| Compound | Symmetry | Method | Result |
|---|---|---|---|
| Th5Os2Au2 | Cmce | r2SCAN | electrons per atom (filled shells, Th 6d) 2.8; band centre from the Fermi level (filled shells, Th 6d) -2.42 eV; electrons per atom (filled shells, Th 5f) 0.5; band centre from the Fermi level (filled shells, Th 5f) -1.85 eV; electrons per atom (filled shells, Os 5d) 6.9; band centre from the Fermi level (filled shells, Os 5d) -2.50 eV |
| CrGeOS | Amm2 | r2SCAN+rVV10 | electrons per atom (filled shells, O 2p) 4.9; band centre from the Fermi level (filled shells, O 2p) -6.24 eV; electrons per atom (filled shells, S 3p) 4.5; band centre from the Fermi level (filled shells, S 3p) -4.32 eV |
| Zn2PdMg8 | C2/m, No. 12 | r2SCAN | shear modulus 29.7 GPa; Young's modulus 74.5 GPa; Poisson ratio 0.25; density 3.36 g/cm³; hydrostatic bulk modulus 49.9 GPa; universal anisotropy index 0.78 |
| YAg2ScS4 | P2/m | r2SCAN shifted to the HSE06 gap | computed onset above band gap 0.47 eV; onset of direct absorption at 10 per μm 3.27 eV; direct absorption at 589 nm 0.00 per μm; efficiency of an ideal solar cell 0.5 μm thick by direct absorption 4.9 % |
| BaSmCuO5B | P4bm, No. 100 | r2SCAN+U | mean Bader charge (Ba) 1.59 e; mean Bader charge (Sm) 2.23 e; mean Bader charge (Cu) 1.13 e; mean Bader charge (B) 2.41 e; mean Bader charge (O) -1.47 e |
| OsNiLa | Imma, No. 74 | r2SCAN | field gradient Vzz (La) -6.40 ×10²¹ V/m²; field gradient's asymmetry (La) 0.76; quadrupole coupling size (La) 31.9 MHz; highest NQR line (La) 6.41 MHz; field gradient Vzz (Ni) -4.06 ×10²¹ V/m²; field gradient's asymmetry (Ni) 0.39 |
| Pb3MgCl8 | R-3m | r2SCAN+rVV10 | electron mass (in the ab plane) 0.54 m_e; electron mass (along c) 13 m_e |
| parkerite-type Bi2Pd3Se2 | - | r2SCAN | elastic constant (C44) 5.1 GPa; elastic constant (C55) 18.5 GPa; elastic constant (C66) 16.7 GPa; elastic constant (C15) -2.7 GPa; elastic constant (C25) 0.2 GPa; elastic constant (C35) -1.0 GPa |
| C7H7BrN2O | P-1, No. 2 | r2SCAN+rVV10 | mean Bader basin volume (C) 9.1 Å³; mean Bader basin volume (H) 5.2 Å³; mean Bader basin volume (O) 20.2 Å³; mean Bader basin volume (N) 12.4 Å³; mean Bader basin volume (Br) 39.7 Å³ |
| HfCeF7 | P2_1, No. 4 | HSE06 | computed band gap 4.80 eV |
| Bi2AlNaCs2 | Ibam, No. 72 | r2SCAN+rVV10 | volume 38.5 Å³ per atom |
| GaAu2Cu2 | C2/c, No. 15 | r2SCAN | mean Bader charge (Cu) 0.22 e; mean Bader charge (Au) -0.51 e; mean Bader charge (Ga) 0.59 e |
| RuSrP | P4/nmm, No. 129 | r2SCAN+rVV10 | states at the Fermi level 0.57 per eV per atom |
| Yb2SbI | R-3m, No. 166 | HSE06 | computed least direct gap 1.32 eV; computed band gap with spin-orbit coupling 0.63 eV; computed least direct gap with spin-orbit coupling 0.91 eV |
| C10H8Cl2CoN2 | P-1, No. 2 | r2SCAN+rVV10 | other spins edge below the valence band top 0.47 eV; other spins edge above the conduction band bottom 0.14 eV |
| AcCsS2 | R-3m, No. 166 | r2SCAN+rVV10 | volume 34.6 Å³ per atom |
| Au7Ge | Fm-3m, No. 225 | r2SCAN | nearest neighbours (Au–Au) 2.92 Å; nearest neighbours (Au–Ge) 2.92 Å |
| NpPa2AcO8 | I-4m2, No. 119 | r2SCAN shifted to the HSE06 gap | computed onset above band gap 0.02 eV; onset of direct absorption at 10 per μm 1.39 eV; direct absorption at 589 nm 18 per μm; efficiency of an ideal solar cell 0.5 μm thick by direct absorption 31.1 % |
| Fe2ScOsO8 | Cmmm | r2SCAN+U | field gradient Vzz (Fe) 1.66 ×10²¹ V/m²; field gradient's asymmetry (Fe) 0.66; field gradient Vzz (Sc) -6.26 ×10²¹ V/m²; field gradient's asymmetry (Sc) 0.62; quadrupole coupling size (Sc) 33.3 MHz; highest NQR line (Sc) 6.85 MHz |
| CsRbF3 | Cm | r2SCAN + SOC | magnetic anisotropy constant 0.012 MJ/m³; magnetic anisotropy energy 0.0042 meV per magnetic atom; spin magnetisation 0.10 T |
| AgCNH2S2 | I-42d, No. 122 | r2SCAN | energy of formation -0.10 eV per atom |
| SnAgMgSc | Pmmm, No. 47 | r2SCAN | shear modulus 37.5 GPa; Young's modulus 95.7 GPa; Poisson ratio 0.28; density 5.95 g/cm³; hydrostatic bulk modulus 70.5 GPa; universal anisotropy index 0.73 |
| PtThAs | P3m1, No. 156 | r2SCAN | colour CIELAB (L*) 72; colour CIELAB (a*) 2; colour CIELAB (b*) 2; colour CIELAB (C*) 3 |
| SrMg5Cu2 | Immm | r2SCAN | plasma frequency 5.83 eV; rms Fermi velocity 7.69 ×10⁵ m/s; resistivity times mean free path 11.9 ×10⁻¹⁶ Ω m²; lowest plasma frequency 5.47 eV; highest plasma frequency 6.45 eV; resistivity times mean free path along best axis 9.98 ×10⁻¹⁶ Ω m² |
| Rh2HfMg | P4/mmm, No. 123 | r2SCAN | mean Bader basin volume (Mg) 5.2 Å³; mean Bader basin volume (Hf) 13.0 Å³; mean Bader basin volume (Rh) 22.6 Å³ |
| BaAgAl | P21/c | r2SCAN | nearest neighbours (Ag–Al) 2.60 Å; nearest neighbours (Ba–Ag) 3.23 Å |
| gold monofluoride (AuF) | P2_1/m, No. 11 | r2SCAN+rVV10 | volume 14.6 Å³ per atom |
| KTl4I5 | Immm | HSE06 | computed band gap 2.92 eV |
| PdZn2F6 | P-31m, No. 162 | r2SCAN | electron density of states mass 26 m_e; effective density of conduction states at 300 K 3.4e+21 per cm³; distance to the next conduction band of its spin 0.03 eV; hole mass 9.0 m_e; hole density of states mass 12 m_e; effective density of valence states at 300 K 9.8e+20 per cm³ |
| CaHfPd6 | P4/mmm | r2SCAN | states at Fermi level with spin-orbit coupling 0.42 per eV per atom |
| C7H11MnN5O7 | P-1, No. 2 | r2SCAN+rVV10 | mean field temperature 26 K; Curie Weiss temperature -26 K |
| Cd2MgSe3 | Imm2, No. 44 | r2SCAN+rVV10 | elastic constant (C44) 22.7 GPa; elastic constant (C55) 22.7 GPa; elastic constant (C66) 8.5 GPa |